Within r2SCAN, Na2Nb2Se3Te in #156 is found to have an elastic constant C13 of 32.10 GPa, an elastic constant C33 of 110.3 GPa, an elastic constant C44 of 35.90 GPa, a Poisson's ratio (Hill average) of 0.234, a longitudinal speed of sound in a polycrystal of 4.540 km/s and a transverse speed of sound in a polycrystal of 2.677 km/s.
Within PBEsol, Pb2HgSSe2 in #36 is found to have a formation energy of -0.36 eV per atom.
Within r2SCAN, HfFeAl5 in #123 is found to have a volume of 15.8 Å³ per atom.
Cr5Ir in #123 (under biaxial strain of -1.5% in the (001) plane) was studied in AM05 (remark: doubtful), where its largest spin moment on one atom equals 0.001 μB.
C4HN5 in #14 (under biaxial strain of +0.8% in the (010) plane) was studied in r2SCAN+D3(BJ), where its hole mass (harmonic mean over directions) equals 5.614 m_e.
SrAlB2O6 in #148 (under 4 GPa) was studied in MN12-L, where its calculated band gap equals 0.00 eV.
Within r2SCAN, Hg3Zn5S5Se3 in #156 is found to have a lattice constant a of 3.991 Å, a lattice constant c of 26.70 Å, a density of 5.977 g/cm³, a mean distance to the nearest neighbour of 2.416 Å, a shortest distance from Zn to its first shell of neighbours of 2.320 Å and a longest distance from Zn to its first shell of neighbours of 2.456 Å.
Within PBEsol, MgFe2B2 in #139 (remark: not the ground state) is found to have a net magnetic moment of 0.44 μB per atom.